First-principles data

SrBaKRbI6 (space group R3, No. 146) was studied in DFT (PBEsol), where its elastic constant C33 equals 13.69 GPa, its elastic constant C44 equals 4.74 GPa, its highest zone-centre vibration of the computed cell equals 119.1 cm⁻¹, its energy of mixing from K2BaSrI6 and Rb2BaSrI6 in the R3 structure equals 1.255 meV/atom, its Poisson's ratio (Hill average) equals 0.378 and its longitudinal speed of sound in a polycrystal equals 2.205 km/s. W2HfTa3 (space group P4/mmm, No. 123) was studied in DFT (PBEsol), where its elastic constant C33 equals 287.9 GPa, its elastic constant C44 equals 68.47 GPa, its Poisson's ratio (Hill average) equals 0.350, its longitudinal speed of sound in a polycrystal equals 4.141 km/s, its transverse speed of sound in a polycrystal equals 1.991 km/s and its elastic Debye temperature equals 256.8 K. GaSi2HS (space group P3m1, No. 156) was studied in rev-vdW-DF2, where its elastic constant C33 equals 23.86 GPa, its elastic constant C44 equals 12.58 GPa and its Poisson's ratio (Hill average) equals 0.209. Within DFT (PBEsol), AlIr2Sr2Si (space group P4mm, No. 99) is found to have an elastic constant C33 of 40.55 GPa, an elastic constant C44 of 30.99 GPa, a Poisson's ratio (Hill average) of 0.187, a longitudinal speed of sound in a polycrystal of 3.732 km/s, a transverse speed of sound in a polycrystal of 2.317 km/s and an elastic Debye temperature of 267.8 K. Within HSE12s, LuZrZnCd (space group I4/mmm) is found to have an elastic constant C33 of 94.41 GPa, an elastic constant C44 of 62.68 GPa, a Poisson's ratio (Hill average) of 0.333, a longitudinal speed of sound in a polycrystal of 3.785 km/s, a transverse speed of sound in a polycrystal of 1.896 km/s and an elastic Debye temperature of 226.7 K. Within DFT (PBEsol), Ru3MoTi4 (space group P4/mmm, No. 123) is found to have an elastic constant C33 of 390.2 GPa, an elastic constant C44 of 78.45 GPa, a Poisson's ratio (Hill average) of 0.315, a longitudinal speed of sound in a polycrystal of 6.365 km/s, a transverse speed of sound in a polycrystal of 3.306 km/s and an elastic Debye temperature of 452.6 K. Al4NAs2P (space group I-4, No. 82) was studied in DFT (PBEsol), where its elastic constant C33 equals 134.7 GPa, its elastic constant C44 equals 67.75 GPa, its Poisson's ratio (Hill average) equals 0.280, its Vickers hardness (empirical estimate) equals 7.592 GPa, its longitudinal speed of sound in a polycrystal equals 6.914 km/s and its transverse speed of sound in a polycrystal equals 3.825 km/s. Cu2In2AuSb (space group R-3m, No. 166) was studied in DFT (PBEsol), where its elastic constant C33 equals 91.20 GPa, its elastic constant C44 equals 25.32 GPa, its Drude plasma energy (mean over directions) equals 6.804 eV, its Drude plasma energy (in the basal plane) equals 6.920 eV, its Drude plasma energy (along c) equals 6.566 eV and its resistivity times mean free path, ρλ (mean over directions) equals 11.44 10⁻¹⁶ Ω m². Within DFT (PBEsol), HgPb3S4 (space group P4/mmm, No. 123) is found to have an elastic constant C33 of 139.4 GPa, an elastic constant C44 of 16.50 GPa, a Poisson's ratio (Hill average) of 0.303, a longitudinal speed of sound in a polycrystal of 3.470 km/s, a transverse speed of sound in a polycrystal of 1.846 km/s and an elastic Debye temperature of 211.6 K. Within hybrid DFT (HSE06), CaGeF6 (space group R-3, No. 148) is found to have an elastic constant C33 of 38.86 GPa, an elastic constant C44 of 19.27 GPa, a Poisson's ratio (Hill average) of -0.018, a longitudinal speed of sound in a polycrystal of 3.215 km/s, a transverse speed of sound in a polycrystal of 2.293 km/s and an elastic Debye temperature of 292.2 K. Within DFT (PBEsol), AlAuNb (space group P6_3/mmc, No. 194) is found to have an elastic constant C33 of 239.6 GPa, an elastic constant C44 of 82.05 GPa, a Drude plasma energy (mean over directions) of 3.259 eV, a Drude plasma energy (in the basal plane) of 3.024 eV, a Drude plasma energy (along c) of 3.686 eV and a resistivity times mean free path, ρλ (mean over directions) of 15.54 10⁻¹⁶ Ω m². ZrMo2N (space group P4/nmm) was studied in hybrid DFT (HSE06), where its elastic constant C33 equals 482.9 GPa, its elastic constant C44 equals 99.09 GPa, its Poisson's ratio (Hill average) equals 0.279, its longitudinal speed of sound in a polycrystal equals 7.110 km/s, its transverse speed of sound in a polycrystal equals 3.939 km/s and its elastic Debye temperature equals 544.8 K. CuZnSrGe2 (space group I-4m2, No. 119) was studied in DFT (PBEsol), where its elastic constant C33 equals 134.0 GPa, its elastic constant C44 equals 47.63 GPa, its Drude plasma energy (mean over directions) equals 4.774 eV, its Drude plasma energy (in the basal plane) equals 5.038 eV, its Drude plasma energy (along c) equals 4.196 eV and its resistivity times mean free path, ρλ (mean over directions) equals 18.40 10⁻¹⁶ Ω m². Within DFT (PBEsol), Ca2LiNTe (space group P4/mmm, No. 123) is found to have an elastic constant C33 of 92.93 GPa, an elastic constant C44 of 48.65 GPa, a Poisson's ratio (Hill average) of 0.187, a longitudinal speed of sound in a polycrystal of 5.600 km/s, a transverse speed of sound in a polycrystal of 3.475 km/s and an elastic Debye temperature of 422.0 K. CdSiF6 (space group R-3) was studied in AM05, where its elastic constant C33 equals 78.12 GPa, its elastic constant C44 equals 38.89 GPa, its Poisson's ratio (Hill average) equals 0.144, its longitudinal speed of sound in a polycrystal equals 3.518 km/s, its transverse speed of sound in a polycrystal equals 2.268 km/s and its elastic Debye temperature equals 324.2 K. BaMg2Cu2 (space group I4/mmm) was studied in DFT (PBEsol), where its elastic constant C33 equals 62.80 GPa, its elastic constant C44 equals 18.69 GPa, its Poisson's ratio (Hill average) equals 0.321, its longitudinal speed of sound in a polycrystal equals 3.749 km/s, its transverse speed of sound in a polycrystal equals 1.924 km/s and its elastic Debye temperature equals 226.5 K.